Sn2CuTeS3 [R-3m, No. 166] by r²SCAN+rVV10 => mean atomic volume 24.1 A^3/atom
Ba8As5F [I-4, No. 82] by r²SCAN+rVV10 => mean atomic volume 33.9 A^3/atom